{"formula": "K2RbI3", "sg": "P-3m1", "xc": "HSE06", "calculated band gap [eV]": 4.8}
{"formula": "Cd4S2SeTe", "sg": "I-4", "xc": "HSE06", "calculated smallest direct gap [eV]": 1.638}
{"formula": "AuPt", "sg": "P4/nmm", "case": "4/4 superlattice", "xc": "PBEsol", "calculated band gap [eV]": 0.0, "measured": "Au0.5Pt0.5 (alloy): band gap = 0 eV (metallic, no gap)"}
{"formula": "MgBa2S2Cl2", "sg": "I4/mmm", "xc": "rev-vdW-DF2", "electron effective mass [electron masses]": 0.44}
{"formula": "BaRhAg2", "sg": "R-3m", "xc": "MACE-MPA-0 (machine-learned potential)", "elastic constant C44 [GPa]": 7.83, "Poisson's ratio (Hill average)": 0.363, "longitudinal speed of sound in a polycrystal [km/s]": 3.057, "transverse speed of sound in a polycrystal [km/s]": 1.417, "elastic Debye temperature [K]": 160.4}
{"formula": "Mo2WSTe3Se2", "sg": "Cm", "case": "+1.5% isotropic strain within the (001) plane", "xc": "HSE06", "calculated band gap [eV]": 1.2}
{"formula": "Pt3CaP", "sg": "P4mm", "xc": "LDA", "density of states within about 0.2 eV of the Fermi level [states/eV per atom]": 0.454}
{"formula": "AgCu2Ru", "sg": "F-43m", "xc": "LDA (VWN)", "magnetic moment [μB per atom]": 0.3}